First-principles data

* zinc-blende GeSi [F-43m], Mg on Ge's site, ordered model, charge -2, no free-carrier scattering, 1e20 defects/cm³: PBEsol (partly with r2SCAN force constants) + T-matrix and Boltzmann transport (remark: the same calculation in r2SCAN missed its lab check on dopants that give free carriers; the change in the bonds probably reaches beyond the atoms calculated; the real, disordered material conducts heat much less well) lattice contribution to thermal conductivity at 300 K including boundary scattering with L_b = 20 nm 7.00 W m⁻¹ K⁻¹, lattice contribution to thermal conductivity at 300 K including boundary scattering with L_b = 100 nm 13.9 W m⁻¹ K⁻¹, lattice contribution to thermal conductivity at 300 K including boundary scattering with L_b = 1000 nm 24.6 W m⁻¹ K⁻¹
* Nb(CH₃)₃Cl₂_ads → Nb(CH₃)₃Cl_ads + Cl_ads on silicon-terminated NbSi₂(10-12): optB88-vdW//rev-vdW-DF2 (remark: the same calculation in rev-vdW-DF2 missed its lab check; the barrier may be too low, as DFT didn't follow the whole path) reaction barrier measured from the adsorbed reactant 0.27 eV, transition-state energy referenced to the vapor-phase reactant -1.30 eV
* the reaction Ni(CH3CH(CH2)CH3)(tmeda)Cl* + H* → Ni(tmeda)Cl* + CH3CH(CH3)CH3* on Al/Ni-terminated NiAl(110), tmeda: tetramethylethylenediamine: RPBE//rev-vdW-DF2 (remark: this method puts whole depositions too far uphill) reaction energy relative to isolated adsorbed species, without coadsorbate interactions -1.44 eV
* sapphire (Al₂O₃), substitutional Co on the Al site, orientation-averaged, defect charge -1, spin moment 3 μ_B, concentration 1·10²⁰ cm⁻³, neglecting scattering by free electrons and holes: HSE06 (partly with r2SCAN force constants) + T-matrix and Boltzmann transport (remark: the same calculation in r2SCAN missed its lab check on dopants that give free carriers; the defect's scattering is probably a little low; leaves out scattering by the defect's spin or reorientation) relative decrease in lattice thermal conductivity κ_L at 300 K 16 %, increase in thermal resistivity at 300 K 5.0 m K/kW
* HfN [Fm-3m], slip by 1/2[1-10] on (111): LDA on r2SCAN geometries (remark: not checked against measurements) unstable stacking-fault energy, relaxed only along the normal 2408 mJ/m²
* (0001) face of ruthenium with 25% of its hcp hollows filled by oxygen in a 2×2 superstructure, surface O atom (bonded to 2 Ru, and to C of the adsorbate; 0.6 Å above the adsorbate-free surface's top heavy atom) beside intact adsorbed benzaldehyde, 0.99 nm⁻² coverage: r2SCAN ΔSCF on r2SCAN+rVV10 geometries (remark: its lab check passed, but had no case like this; a bond of the surface opens) BE(O 1s) relative to the Fermi edge with single-line experimental calibration 530.47 eV
* gas-phase reaction Al(C2H5)2(EtCp) → Al(C2H5)2 + EtCp: r2SCAN+rVV10//PBE0-D3(BJ) (remark: not checked against measurements) molar reaction enthalpy at 298 K 315.6 kJ/mol
* bare AlN(10-10), surface N atom (bonded to 3 Al, and to Al of the adsorbate; level with the adsorbate-free surface's top heavy atom; one of 2 alike) beside reacted AlMe3 (split into C2H6Al (on Al and N) and CH3 (on Al)), coverage 1.08 per nm²: PBEsol ΔSCF on r2SCAN+rVV10 geometries (remark: its lab check passed, but had no case like this; other products may be lower) N 1s binding energy (referenced to the vacuum level of the adsorbate-free surface, calibrated to one measured line) 401.22 eV, N 1s CLS relative to the substrate component -0.13 eV